r²SCAN+rVV10 predicts that the reaction Si-N + NH3 → Si-NH2 + H-N of one molecule with one Si-N bond in hydrogenated amorphous SiCN with 21 atomic percent hydrogen (simulated as Si46N32C26H28) (at one 1.81 Å bond picked as typical, with the attacked Si bonded to 3 N and 1 C, and the leaving N to 3 Si at angles of 113° and 121° to the bond, in the product) (remark: the glass is a bond-switching model; other bonds change too) has a separation between the Si under attack and the departing N of 2.54 Å, a Si–N distance (attacked atom to the molecule's N) of 1.86 Å, a distance d(N–H) between the molecule's N and the H being transferred of 3.09 Å and a r(leaving N···transferred H) of 1.02 Å.

r²SCAN+rVV10 predicts that the reaction Si-N + HF → Si-F + H-N of one molecule with one Si-N bond in hydrogenated amorphous silicon nitride (SiN:H) with 20% H (modelled as Si44N62H26) (at one 1.78 Å bond picked for a low transition state, with the attacked Si bonded to 4 N, and the leaving N to 1 H and 2 Si at angles of 112° and 133° to the bond, with the molecule beside it, before it reacts) (remark: the glass is a bond-switching model) has a separation between the Si under attack and the departing N of 1.77 Å, a Si–F distance (attacked atom to the molecule's F) of 3.69 Å, a distance d(F–H) between the molecule's F and the H being transferred of 1.00 Å and a r(leaving N···transferred H) of 3.75 Å.

r²SCAN+rVV10 predicts that the reaction Si-N + HF → Si-F + H-N of one molecule with one Si-N bond in glassy Si4O5N2 (at one 1.71 Å bond picked as typical, with the attacked Si bonded to 1 O and 3 N, and the leaving N to 3 Si at angles of 113° and 119° to the bond, in the product) (remark: a learned potential made the glass; the attacked bond doesn't fully break) has a separation between the Si under attack and the departing N of 1.88 Å, a Si–F distance (attacked atom to the molecule's F) of 1.69 Å, a distance d(F–H) between the molecule's F and the H being transferred of 2.08 Å and a r(leaving N···transferred H) of 1.03 Å.

r²SCAN+rVV10 gives the reaction Si-N + H2S → Si-SH + H-N of one molecule with one Si-N bond in hydrogenated amorphous silicon carbonitride (SiCN:H) with 39% H (modelled as Si36N22C28H54) (at one 1.71 Å bond picked for a low transition state, with the attacked Si bonded to 4 N, and the leaving N to 1 H and 2 Si at angles of 112° and 127° to the bond, at the transition state) (remark: the glass is a bond-switching model; the attacked bond doesn't fully break; a higher saddle may lie on the way; the product is barely a minimum) a separation between the Si under attack and the departing N of 1.82 Å, a Si–S distance (attacked atom to the molecule's S) of 2.80 Å, a distance d(S–H) between the molecule's S and the H being transferred of 2.26 Å and a r(leaving N···transferred H) of 1.04 Å.

r²SCAN+rVV10 predicts that the reaction Si-N + H2O → Si-OH + H-N of one molecule with one Si-N bond in glassy Si2N2O (product state at one 1.88 Å bond chosen for a low-energy transition state, attacked Si bonded to 4 N, leaving N bonded to 3 Si at 89° and 156° to that bond) (remark: a learned potential made the glass) has a separation between the Si under attack and the departing N of 3.01 Å, a Si–O distance (attacked atom to the molecule's O) of 1.64 Å, a distance d(O–H) between the molecule's O and the H being transferred of 1.79 Å and a r(leaving N···transferred H) of 1.02 Å.

r²SCAN+rVV10 predicts that the reaction Si-N + H2O → Si-OH + H-N of one molecule with one Si-N bond in SiN:H (Si-rich, amorphous, H content 13 at.%, model Si52N56H16) (single representative site, initially r(Si–N) = 1.71 Å, 4 N on the attacked Si, 3 Si on the leaving N, angles to the bond 105°/117°, final state (FS)) (remark: the glass is a bond-switching model; other bonds change too; the attacked bond doesn't fully break) has a separation between the Si under attack and the departing N of 1.83 Å, a Si–O distance (attacked atom to the molecule's O) of 1.82 Å, a distance d(O–H) between the molecule's O and the H being transferred of 3.01 Å and a r(leaving N···transferred H) of 1.04 Å.

r²SCAN+rVV10 predicts that the reaction Si-N + H2O → Si-OH + H-N of one molecule with one Si-N bond in SiBCN (amorphous, 8 at% H, model formula Si28B24N54C8H10) (at one 1.86 Å bond picked for a low transition state, with the attacked Si bonded to 3 N and 1 C, and the leaving N to 3 Si at angles of 107° and 119° to the bond, in the product) (remark: the glass is a bond-switching model) has a separation between the Si under attack and the departing N of 2.55 Å, a Si–O distance (attacked atom to the molecule's O) of 1.66 Å, a distance d(O–H) between the molecule's O and the H being transferred of 2.62 Å and a r(leaving N···transferred H) of 1.02 Å.

r²SCAN+rVV10 gives the reaction Si-N + NH3 → Si-NH2 + H-N of one molecule with one Si-N bond in glassy Hf2Si2O5N2 (at one 1.78 Å bond picked for a low transition state and for a low product, with the attacked Si bonded to 3 O and 1 N, and the leaving N to 3 Si at angles of 116° and 120° to the bond, with the molecule beside it, before it reacts) (remark: a learned potential made the glass) a separation between the Si under attack and the departing N of 1.92 Å, a Si–N distance (attacked atom to the molecule's N) of 1.87 Å, a distance d(N–H) between the molecule's N and the H being transferred of 1.03 Å and a r(leaving N···transferred H) of 2.47 Å.